[r2SCAN] 4H-silicon carbide, complex of Si-site Ti and C-site Cl, in its lowest form at each charge (remark: not checked against measurements): minimum principal component of the elastic dipole tensor, charge state +3, Fermi level at the valence band maximum (positive for expansion) = 1.0 eV, middle eigenvalue of the elastic dipole tensor, charge state +3, EF at the valence band maximum (positive for lattice expansion) = 31.3 eV, most positive principal value of the elastic dipole tensor for charge state +3, Fermi level pinned at the VBM (positive for an expansive defect) = 31.3 eV
[PBEsol] θ-aluminum oxide, Pd at an interstitial site, in the lowest form on its migration path (remark: not checked against measurements): lowest principal elastic dipole moment at charge 0 (positive sign: defect expands the lattice) = 13.8 eV, intermediate principal elastic dipole component, charge 0 (sign convention: positive = expansive) = 23.0 eV, P1 in the 0 charge state (elastic dipole principal values ordered P1 ≥ P2 ≥ P3, positive for dilatation of the crystal) = 25.3 eV
[r2SCAN] gallium nitride (GaN), complex of F at an interstitial site and Ga-site Sn, in its lowest form at each charge (remark: not checked against measurements): minimum principal component of the elastic dipole tensor, charge state +1, Fermi level at the valence band maximum (positive for expansion) = 18.5 eV, middle eigenvalue of the elastic dipole tensor, charge state +1, EF at the valence band maximum (positive for lattice expansion) = 20.8 eV, most positive principal value of the elastic dipole tensor for charge state +1, Fermi level pinned at the VBM (positive for an expansive defect) = 25.5 eV
[DD-r²SCAN] silicon (Si), complex of Te at a substitutional site and C at a substitutional site, in its lowest form at each charge: minimum principal component of the elastic dipole tensor, charge state +1, Fermi level at the valence band maximum (positive for expansion) = -8.7 eV, middle eigenvalue of the elastic dipole tensor, charge state +1, EF at the valence band maximum (positive for lattice expansion) = -8.7 eV, most positive principal value of the elastic dipole tensor for charge state +1, Fermi level pinned at the VBM (positive for an expansive defect) = 7.5 eV
[DD-r²SCAN] rhombohedral perovskite LAO, complex of Al-site Mg and La-site Ca, in its lowest form at each charge (remark: rough, as the host's stress is far from linear; the pair may not be bound; not checked against measurements): minimum principal component of the elastic dipole tensor, charge state -2, Fermi level at the valence band maximum (positive for expansion) = 7.3 eV, middle eigenvalue of the elastic dipole tensor, charge state -2, EF at the valence band maximum (positive for lattice expansion) = 7.7 eV, most positive principal value of the elastic dipole tensor for charge state -2, Fermi level pinned at the VBM (positive for an expansive defect) = 7.7 eV
[PBEsol] tetragonal germania, complex of a Ge vacancy and Ge-site Hf, in the lowest form on its migration path (remark: a rival form or path lies close; not checked against measurements): minimum principal component of the elastic dipole tensor, charge state -4, Fermi level at the valence band maximum (positive for expansion) = 18.7 eV, middle eigenvalue of the elastic dipole tensor, charge state -4, EF at the valence band maximum (positive for lattice expansion) = 28.4 eV, most positive principal value of the elastic dipole tensor for charge state -4, Fermi level pinned at the VBM (positive for an expansive defect) = 32.2 eV
[HSE06] sinoite (disilicon dinitride oxide), Mo at an interstitial site, in the lowest form on its migration path (remark: a rival form or path lies close; the supercell may bias an open shell's anisotropy; not checked against measurements): minimum principal component of the elastic dipole tensor, charge state +2, Fermi level at the valence band maximum (positive for expansion) = -8.0 eV, middle eigenvalue of the elastic dipole tensor, charge state +2, EF at the valence band maximum (positive for lattice expansion) = -2.3 eV, most positive principal value of the elastic dipole tensor for charge state +2, Fermi level pinned at the VBM (positive for an expansive defect) = 3.5 eV
[r2SCAN] baddeleyite-type hafnia, complex of O-site N and Hf-site Ca, in its lowest form at each charge (remark: the supercell may bias an open shell's anisotropy; not checked against measurements): minimum principal component of the elastic dipole tensor, charge state +1, Fermi level at the valence band maximum (positive for expansion) = 9.2 eV, middle eigenvalue of the elastic dipole tensor, charge state +1, EF at the valence band maximum (positive for lattice expansion) = 14.4 eV, most positive principal value of the elastic dipole tensor for charge state +1, Fermi level pinned at the VBM (positive for an expansive defect) = 18.1 eV
[r2SCAN] alpha-quartz silica (P3221), complex of an O interstitial and O-site S, in its lowest form at each charge (remark: not checked against measurements): lowest principal elastic dipole moment at charge 0 (positive sign: defect expands the lattice) = 2.7 eV, intermediate principal elastic dipole component, charge 0 (sign convention: positive = expansive) = 5.5 eV, P1 in the 0 charge state (elastic dipole principal values ordered P1 ≥ P2 ≥ P3, positive for dilatation of the crystal) = 19.8 eV
[r2SCAN] zinc oxide (ZnO), Zn-site Au, in its lowest form at each charge (remark: not checked against measurements): minimum principal component of the elastic dipole tensor, charge state +1, Fermi level at the valence band maximum (positive for expansion) = 5.5 eV, middle eigenvalue of the elastic dipole tensor, charge state +1, EF at the valence band maximum (positive for lattice expansion) = 11.2 eV, most positive principal value of the elastic dipole tensor for charge state +1, Fermi level pinned at the VBM (positive for an expansive defect) = 18.0 eV
[DD-r²SCAN] monoclinic zirconium dioxide, complex of Zr-site Ge and Zr-site Al, in its lowest form at each charge (remark: not checked against measurements): minimum principal component of the elastic dipole tensor, charge state -3, Fermi level at the valence band maximum (positive for expansion) = -6.8 eV, middle eigenvalue of the elastic dipole tensor, charge state -3, EF at the valence band maximum (positive for lattice expansion) = 8.1 eV, most positive principal value of the elastic dipole tensor for charge state -3, Fermi level pinned at the VBM (positive for an expansive defect) = 21.3 eV
[HSE06] beta-gallium(III) oxide (C2/m), complex of Ga-site Si and Ga-site Li, in its lowest form at each charge (remark: the supercell may bias an open shell's anisotropy; not checked against measurements): minimum principal component of the elastic dipole tensor, charge state +1, Fermi level at the valence band maximum (positive for expansion) = -6.5 eV, middle eigenvalue of the elastic dipole tensor, charge state +1, EF at the valence band maximum (positive for lattice expansion) = -2.1 eV, most positive principal value of the elastic dipole tensor for charge state +1, Fermi level pinned at the VBM (positive for an expansive defect) = -0.2 eV